Calculated properties

Q: What does PBEsol+U+SOC give for NaFeO6Cl (space group P312, no. 149) (remark: doubtful: the run may have ended in a false, metastable or unconverged electronic or spin state)?
A: The largest spin moment on one atom is 2.190 μB and the largest orbital moment on one atom, in size is 0.652 μB.

Q: What does AM05 give for La2CrMoO8 (space group C2, no. 5) (+3% axial strain along [001] at fixed cross-section)?
A: The largest spin moment on one atom is 1.637 μB.

Task: estimate the PBEsol result for CaLaPrZn (space group I4/mmm, no. 139).
Answer: largest spin moment on one atom 2.133 μB, density of states within about 0.4 eV of the Fermi level 2.529 states/eV per atom and spin polarisation near the Fermi level 58.51 %

Task: estimate the HSE06 result for CdCoCu4O6 (space group Pmm2, no. 25) (remark: not the ground state; doubtful).
Answer: largest spin moment on one atom 2.682 μB

Q: What does r²SCAN give for AgCuF6 (space group R-3, no. 148) ((11-20) in-plane biaxial strain of +1.2%)?
A: The largest spin moment on one atom is 1.061 μB, the energy relative to the unstrained cell is 1.111 meV/atom and the mean in-plane stress, positive in tension is 1.171 GPa.

Task: estimate the HSE06 result for Hf2RuTiO8 (space group Cmmm, no. 65).
Answer: largest spin moment on one atom 1.604 μB

Task: estimate the BEEF-vdW result for Cu2FeBr4 (space group I-42m, no. 121).
Answer: largest spin moment on one atom 3.351 μB

Q: What does rVV10 give for ZrVI6 (space group P-31m) (at 2 GPa) (remark: not the ground state)?
A: The largest spin moment on one atom is 2.325 μB.